Computed values

The band of the symmetric O-C stretch of CH bonded to two O (one mode per cell) at the reacting site after the step O-Ru(C5H5)* + HCOOH → O-Ru(O2CH)* + CpH (earlier: RuCp2 binds at O-H and loses Cp as CpH) on SiO<sub>2</sub>(101) (α-cristobalite, 4.9 single silanols/nm²) (1.6 nm² per periodic cell) was studied in r2SCAN+rVV10 (remark: the product may have lower forms), where its mean length of the stretching bonds equals 1.269 Å, its Cartesian force constant between the bond's two atoms (along the bond) equals 44.0 eV/Å² and its share of the named motion in the band equals 79 %.
An O atom (bonded to 2 In and 1 Ga; 2.53 Å from the defect) at interstitial H (charge -1; as a hydroxyl; nearest metals Ga at 2.3 Å, Ga at 2.7 Å, Ga at 2.7 Å, Ga at 2.7 Å and In at 2.8 Å) in a-InGaO (In:Ga = 1:5) was studied in r2SCAN meta-GGA (remark: such values missed their lab check; a learned potential made the glass; metals trap two of the electrons, and in HSE06 such forms are almost never as stable as charge +1; includes a lasting rearrangement of the glass), where its quadrupole coupling C_Q of ¹⁷O equals 4.47 MHz and its field-gradient asymmetry η equals 0.49.
aqueous OH⁻-induced Ge–Ge bond cleavage in Ge(OGeH<sub>3</sub>)(GeH<sub>3</sub>)<sub>2</sub>–GeH<sub>3</sub>, a cluster model for germanium beneath its native oxide (with 3 extra water molecules treated explicitly, 1 mol L⁻¹ etchant, direct pathway involving no adduct) was studied in LC-ωPBE-D3(BJ)/SMD//B3LYP-D4 (remark: this method missed its lab check; no saddle was found, so a constrained structure stands in for it), where its Gibbs energy of the first transition state relative to the separated reactants (Ge-O forms and Ge-Ge breaks, 25 °C) equals 89.8 kJ/mol.
A C atom (bonded to 2 H, C and Al, and to Hf of the surface) of intact adsorbed AlEt3 on bare, unpassivated (001) surface of the monoclinic polymorph of HfO<sub>2</sub> (adsorption density 0.95 nm⁻²) was studied in PBEsol ΔSCF on r2SCAN+rVV10 geometries (remark: its lab check passed, but had no case like this; the surface is metastable, as it has a lower form; at best metastable, as a reacted form is lower), where its core-level C 1s binding energy (from the vacuum level of the adsorbate-free surface, calibrated to one measured line) equals 289.43 eV.
Within r2SCAN with semicore states, an O atom (bonded to 1 In and 3 Ga at 1.90 to 2.15 Å) in a-InGaO (In:Ga = 1:2) (quenched, defect-free, sample ID 7) (remark: such values missed their lab check; a learned potential made the glass; the sign means little, as η is near 1) is found to have a quadrupole coupling C_Q of ¹⁷O of -3.43 MHz.
An O atom (bonded to 2 Si at 1.61 to 1.63 Å with an angle of 149°; 3.4 Å from the defect's centre; 1.4 Å into the amorphous SiO2 from the interface) at an O vacancy (charge 0; 4.6 Å into the amorphous SiO2 from the interface) in a stack of monoclinic HfO<sub>2</sub>(001) film on an amorphous SiO<sub>2</sub> substrate was studied in HSE06 hybrid DFT (remark: one small model of the interface), where its intrinsic-atomic-orbital (IAO) charge of O (ground state) equals -0.93 e.
a shorted capacitor of polar (Pca21) HfO2 (001) between Ti-ended TiN(111) electrodes (10 cation planes thick, rock-salt TiN strained to fit the film, abrupt single-domain model, polarization counted from cubic fluorite) was studied in LDA on r2SCAN+rVV10 geometries (remark: the same calculation in r2SCAN+rVV10 missed its lab check; includes any change in the interface's bonding), where its change in the electron barrier on polarization switching (pointing away from the electrode minus toward it) equals -0.09 eV.
Within HSE06 hybrid DFT, a complex of substitutional N on the O site and substitutional C on the O site in baddeleyite (ZrO<sub>2</sub>) (charge 0, spin 1/2, on the O site with 4 Zr at a mean 2.21 Å and the O site with 3 Zr at a mean 2.09 Å, about C1 symmetry, nucleus: Zr with 5 O at 2.03 to 2.46 Å, 1 C at 2.13 Å and 1 N at 2.15 Å, 2.15 Å from the atom with the most spin) (remark: this charge is never the stable one; the isotropic part is numerically unsure by about 3 MHz; the isotropic part lacks core polarization) is found to have a principal ⁹¹Zr hyperfine value (smallest in size) of 8.95 MHz, a principal ⁹¹Zr hyperfine value (middle in size) of 10.3 MHz and a principal ⁹¹Zr hyperfine value (largest in size) of 11.4 MHz.